Simulation summary

* the reaction Ir(EtCp)(chd)* → Ir(EtCp)* + chd* on Ir(111) precovered with 5.0 O per nm², 1.61 nm² cell, chd: 1,3-cyclohexadiene: r2SCAN+rVV10//rev-vdW-DF2 (remark: the same calculation in rev-vdW-DF2 missed its lab check on clean surfaces' barriers; the path may rise further; any barrier to entering the layer is left out; only an estimate, as no saddle converged) E_TS relative to the gas-phase reactant -1.63 eV
* decomposition of surface-bound IrF₆ to surface-bound IrF₅ and F on Si-terminated IrSi(011) (b < a < c) bearing an I precoverage of 7.6 per nm², surface cell area 1.57 nm²: r2SCAN+rVV10//rev-vdW-DF2 (remark: the same calculation in rev-vdW-DF2 missed its lab check on clean surfaces' barriers; the layer rearranges into a higher form than its reference, and a lower one may exist; any barrier to entering the layer is left out) E_TS relative to the gas-phase reactant -2.64 eV
* the reaction Sc(Me-amd)Cp2* → Sc(Me-amd)(Cp)* + (Cp)* on Al/Sc-terminated Al3Sc(111) precovered with 3.4 C2H5 per nm², 2.03 nm² cell, Me-amd: N,N'-dimethylacetamidinate: RPBE//rev-vdW-DF2 (remark: any barrier to entering the layer is left out) E_TS relative to the gas-phase reactant 2.96 eV
* reaction Ni(iPr-dad)2* → Ni(CH3CH(CH3)NCHCHNC(CH3)CH3)(iPr-dad)* + H* on Al/Ni-terminated NiAl(110) precovered with 0.6 iPr-dad per nm², 1.64 nm² cell, iPr-dad: 1,4-diisopropyl-1,4-diazabutadiene: rev-vdW-DF2 (remark: this method missed its lab check on clean surfaces' barriers; any barrier to entering the layer is left out) E_TS relative to the gas-phase reactant -0.40 eV
* SiI₃OCH(CH₂N(CH₃)₂)(CH₃)* → SiI₂OCH(CH₂N(CH₃)₂)(CH₃)* + I* step on NiSi(010) (Ni/Si termination, axes b < a < c): rev-vdW-DF2 (remark: this method missed its lab check; it probably has a faster way to split) E_TS relative to the gas-phase reactant -1.62 eV
* decomposition of surface-bound Si₂H₆ to surface-bound SiH₃SiH₂ and H on Ru(0001) with 11.8 coadsorbed F atoms per nm², surface cell area 1.02 nm²: r2SCAN+rVV10//rev-vdW-DF2 (remark: the same calculation in rev-vdW-DF2 missed its lab check on clean surfaces' barriers; the barrier may be too high, as the path starts above the reactants' lowest state; any barrier to entering the layer is left out; an earlier saddle may be higher) E_TS relative to the gas-phase reactant -0.96 eV
* the reaction Al(C2H5)3* → Al(C2H5)2* + C2H5* on Al-terminated γ-TiAl(110) precovered with 7.3 Br per nm², 1.37 nm² cell: rev-vdW-DF2 (remark: this method missed its lab check on clean surfaces' barriers; the layer has a lower arrangement that the search missed; the saddle has no imaginary mode on a rigid slab; the surface itself rearranges; may include a further rebuilding of the surface; any barrier to entering the layer is left out; the saddle is mainly another motion than the bond's breaking) E_TS relative to the gas-phase reactant -0.90 eV
* the reaction MoO2I2* → MoOI2* + O* on Mo(110) precovered with 10.7 O per nm², 1.12 nm² cell: r2SCAN+rVV10//rev-vdW-DF2 (remark: the same calculation in rev-vdW-DF2 missed its lab check on clean surfaces' barriers; the layer has a lower arrangement that the search missed; the barrier may be far too high, as the path may not begin at the reactant's lowest pose; the layer rearranges into a higher form than its reference, and a lower one may exist) E_TS relative to the gas-phase reactant -3.24 eV, transition-state energy relative to that on the clean surface, both referenced to the gas phase 3.32 eV
* the reaction Si2H6* → SiH3SiH2* + H* on Ni-terminated δ-Ni2Si(100) (axes b < a < c) precovered with 5.7 Cl per nm², 1.05 nm² cell: RPBE//rev-vdW-DF2 (remark: the barrier may be too high, as the path starts above the reactants' lowest state; the saddle has no imaginary mode on a rigid slab) E_TS relative to the gas-phase reactant 0.33 eV, transition-state energy relative to that on the clean surface, both referenced to the gas phase 2.36 eV
* reaction CoCp2* → Co(cyclo[CCHCHCHCH])(Cp)* + H* on Co/Si-terminated CoSi(100) precovered with 6.4 Cl per nm², surface cell area 1.56 nm²: r2SCAN+rVV10//rev-vdW-DF2 (remark: the same calculation in rev-vdW-DF2 missed its lab check on clean surfaces' barriers; any barrier to entering the layer is left out; the slab's lower magnetic state isn't used) E_TS relative to the gas-phase reactant -1.52 eV
* MoO₂Br₂* → MoOBr₂* + O* on Si-terminated tetragonal MoSi₂(112) with 12.1 O/nm² preadsorbed, surface cell area 1.24 nm²: optB88-vdW//rev-vdW-DF2 (remark: the same calculation in rev-vdW-DF2 missed its lab check on clean surfaces' barriers; the layer has a lower arrangement that the search missed; the surface itself rearranges; may include a further rebuilding of the surface; any barrier to entering the layer is left out; only an estimate, as no saddle converged) E_TS relative to the gas-phase reactant -1.08 eV
* reaction Rh(cod)(Cp)* → Rh(cod)* + (Cp)* on Rh(111) precovered with 5.7 NH per nm², 1.57 nm² cell, cod: 1,5-cyclooctadiene: RPBE//rev-vdW-DF2 (remark: the barrier may be too high, as the path starts above the reactants' lowest state; a lower path may have been missed) E_TS relative to the gas-phase reactant 3.32 eV
* the reaction Al(CH3CH(CH2)CH3)2(Cp)* → Al(CH3CH(CH2)CH3)2* + (Cp)* on Al/Cu-terminated η2-CuAl(001) (axes b < c < a): rev-vdW-DF2 (remark: this method missed its lab check) E_TS relative to the gas-phase reactant -1.47 eV
* reaction Pt(CH3)2(CO)2* → Pt(CH3)(CO)2* + CH3* on Si-terminated PtSi(011) (axes b < a < c) precovered with 17.7 Pt per nm², surface cell area 1.58 nm²: r2SCAN+rVV10//rev-vdW-DF2 (remark: the same calculation in rev-vdW-DF2 missed its lab check on clean surfaces' barriers) E_TS relative to the gas-phase reactant -2.28 eV
* reaction Ru(dmbd)(CO)3* → Ru(dmbd)(CO)2* + CO* on Al-terminated RuAl(100) precovered with 14.9 Al per nm², 1.61 nm² cell, dmbd: 2,3-dimethylbutadiene: optB88-vdW//rev-vdW-DF2 (remark: the same calculation in rev-vdW-DF2 missed its lab check on clean surfaces' barriers; the saddle has no imaginary mode on a rigid slab; the surface itself rearranges; the layer is metastable; the saddle is mainly another motion than the bond's breaking) E_TS relative to the gas-phase reactant -1.59 eV, transition-state energy relative to that on the clean surface, both referenced to the gas phase -0.89 eV
* SiH₃N(CH₃)₂* → SiH₂N(CH₃)₂* + H* on F-precovered, Si-terminated NbSi₂(101̄2) (16.3 F/nm²), surface cell area 1.53 nm²: RPBE//rev-vdW-DF2 (remark: the layer has a lower arrangement that the search missed; the surface itself rearranges; the layer rearranges into a higher form than its reference, and a lower one may exist; may include a further rebuilding of the surface) E_TS relative to the gas-phase reactant 1.39 eV
* the reaction H2* → 2 H* on Si-terminated tetragonal WSi2(112) precovered with 8.0 Cl per nm², 1.24 nm² cell: RPBE//rev-vdW-DF2 (remark: the layer has a lower arrangement that the search missed; the surface itself rearranges; may include a further rebuilding of the surface; the saddle is mainly another motion than the bond's breaking) E_TS relative to the gas-phase reactant 1.02 eV
* reaction Al(CH3)2(Cp)* → Al(CH3)(Cp)* + CH3* on Al-terminated Ni2Al3(10-11): RPBE//rev-vdW-DF2 E_TS relative to the gas-phase reactant -0.21 eV
* the reaction Rh(CH2CHCH2)(CO)2* → Rh(CH2CHCH2)(CO)* + CO* on Si-terminated MnP-type RhSi(011) (axes b < a < c) precovered with 12.6 Si per nm², 1.58 nm² cell: optB88-vdW//rev-vdW-DF2 (remark: the same calculation in rev-vdW-DF2 missed its lab check on clean surfaces' barriers; the barrier may be too high, as the path starts above the reactants' lowest state; the search may have missed a lower arrangement of the layer) E_TS relative to the gas-phase reactant -1.09 eV
* reaction Co(iPr-dad)2* → Co(CH3CH(CH3)NCHCNCH(CH3)CH3)(iPr-dad)* + H* on Si-terminated CoSi2(111) precovered with 4.0 CH3 per nm², 1.49 nm² cell, iPr-dad: 1,4-diisopropyl-1,4-diazabutadiene: rev-vdW-DF2 (remark: this method missed its lab check on clean surfaces' barriers; the layer rearranges into a higher form than its reference, and a lower one may exist; any barrier to entering the layer is left out) E_TS relative to the gas-phase reactant -0.34 eV
* elementary step AlCl₃* → AlCl₂* + Cl* on the Cl-precovered (10.0 per nm²) Al-terminated Al₃Ti(110) surface, surface cell area 1.4 nm²: r2SCAN+rVV10//rev-vdW-DF2 (remark: the same calculation in rev-vdW-DF2 missed its lab check on clean surfaces' barriers; the layer has a lower arrangement that the search missed; the surface itself rearranges; the layer rearranges into a higher form than its reference, and a lower one may exist; may include a further rebuilding of the surface; only an estimate, as no saddle converged; a reactant or product has no intact minimum) E_TS relative to the gas-phase reactant 2.64 eV, transition-state energy relative to that on the clean surface, both referenced to the gas phase 4.50 eV
* reaction SiH3N(CH3)2* → N(CH3)2* + SiH3* on Ru/Si-terminated CsCl-type RuSi(110) precovered with 12.3 F per nm², surface cell area 0.97 nm²: optB88-vdW//rev-vdW-DF2 (remark: the same calculation in rev-vdW-DF2 missed its lab check on clean surfaces' barriers; the layer has a lower arrangement that the search missed; the surface itself rearranges; counts from the reactant's rearranged layer; the top may be too high, as its layer is in a higher form than the reactant's; may include a further rebuilding of the surface; only an estimate, as no saddle converged) E_TS relative to the gas-phase reactant 4.73 eV, transition-state energy relative to that on the clean surface, both referenced to the gas phase 5.66 eV
* reaction AlH3(N(CH3)3)* → AlH3* + N(CH3)3* on Al/Ir-terminated IrAl(110) precovered with 3.9 Al per nm², surface cell area 1.02 nm²: optB88-vdW//rev-vdW-DF2 (remark: the same calculation in rev-vdW-DF2 missed its lab check on clean surfaces' barriers; the barrier may be far too high, as the path may not begin at the reactant's lowest pose; only an estimate, as no saddle converged) E_TS relative to the gas-phase reactant -1.14 eV, transition-state energy relative to that on the clean surface, both referenced to the gas phase 1.47 eV
* the reaction SiO* → O* + Si* on Si-terminated Mo3Si(110) precovered with 17.7 Si per nm², 1.35 nm² cell: optB88-vdW//rev-vdW-DF2 (remark: the same calculation in rev-vdW-DF2 missed its lab check on clean surfaces' barriers; the barrier may be too high, as the path starts above the reactants' lowest state; the search may have missed a lower arrangement of the layer) E_TS relative to the gas-phase reactant -1.76 eV, transition-state energy relative to that on the clean surface, both referenced to the gas phase 0.05 eV